{"compound": "Hf1 Si1 Ta1", "space_group": "P4/mbm", "method": "MACE-MPA-0 (machine-learned potential)", "bulk elastic modulus [GPa]": 176}
{"compound": "Co3 Ir2 Pt1 Ti2", "space_group": "C2/m", "method": "GGA-PBEsol", "bulk elastic modulus [GPa]": 273}
{"compound": "Ga2 Ru1 Sc4 Zn1", "space_group": "R3̄m", "method": "GGA-PBEsol", "bulk elastic modulus [GPa]": 103}
{"compound": "Ba1 Cd1 Cs2 Hg1 S4", "space_group": "Cm", "method": "PET-OMAD-S (machine-learned potential)", "bulk elastic modulus [GPa]": 21}
{"compound": "Ca1 Hf1 Ni2", "space_group": "P4/mmm", "method": "GGA-PBEsol", "bulk elastic modulus [GPa]": 86}
{"compound": "Ag1 Cu1 P6 Si4", "space_group": "Cm", "method": "GGA-PBEsol", "bulk elastic modulus [GPa]": 100}
{"compound": "F9 Mn1 Ti2", "space_group": "P3̄m1", "method": "PET-OMat-S (machine-learned potential)", "bulk elastic modulus [GPa]": 81}
{"compound": "Ag7 Au1 Bi2 In4 Sb2", "space_group": "Cm", "method": "PET-OMAD-S (machine-learned potential)", "bulk elastic modulus [GPa]": 68}
{"compound": "Br2 Cl2 Cs2 Mg1", "space_group": "I4/mmm", "method": "LDA", "bulk elastic modulus [GPa]": 26}
{"compound": "Co5NiIn2", "space_group": "I4/mmm", "method": "SevenNet-0 (machine-learned potential)", "bulk elastic modulus [GPa]": 142}
{"compound": "B3 N6 Na1 Pb2 Sr2", "space_group": "Fmmm", "method": "PET-OMAD-S (machine-learned potential)", "bulk elastic modulus [GPa]": 76}
{"compound": "C1 S1 Sc6 Zn2", "space_group": "C2/m", "method": "PET-MAD-S 1.6 (machine-learned potential)", "bulk elastic modulus [GPa]": 73}
{"compound": "Ag2 Al6 Ga1", "space_group": "C2/m", "method": "PET-MAD-S 1.6 (machine-learned potential)", "remark": "doubtful", "bulk elastic modulus [GPa]": 94}
{"compound": "Au2 Co1 Sc3", "space_group": "P4/mmm", "method": "r²SCAN", "bulk elastic modulus [GPa]": 110}
{"compound": "Co6Ni3Cu", "space_group": "Amm2", "method": "GGA-PBEsol", "bulk elastic modulus [GPa]": 230}
{"compound": "Cl1 K2 O1 Rb1", "space_group": "P4/mbm", "method": "HSE06", "bulk elastic modulus [GPa]": 20}
{"compound": "S4 Ta1 W1", "space_group": "Pmmn", "method": "rVV10", "bulk elastic modulus [GPa]": 57}
{"compound": "Ca6 Hf1 Se8", "space_group": "Fm3̄m", "method": "r²SCAN", "bulk elastic modulus [GPa]": 46}
{"compound": "Na2LiBa3SbBi2", "space_group": "Amm2", "method": "GGA-PBEsol", "bulk elastic modulus [GPa]": 27}
{"compound": "Cd1 Cs1 F5 Rb2", "space_group": "Immm", "method": "GGA-PBEsol", "bulk elastic modulus [GPa]": 35}
{"compound": "Fe2 Ni1 Pt2 Si2", "space_group": "Cm", "method": "SevenNet-0 (machine-learned potential)", "bulk elastic modulus [GPa]": 190}
{"compound": "Ag2 Cu1 In1 Se4", "space_group": "I4̄2m", "method": "GGA-PBEsol", "bulk elastic modulus [GPa]": 55}
{"compound": "Fe6 Ge2 Mn3 Si1", "space_group": "Immm", "method": "PET-OMat-S (machine-learned potential)", "bulk elastic modulus [GPa]": 254}
{"compound": "Po1 Y1", "space_group": "Fm3̄m", "method": "optPBE-vdW", "bulk elastic modulus [GPa]": 53}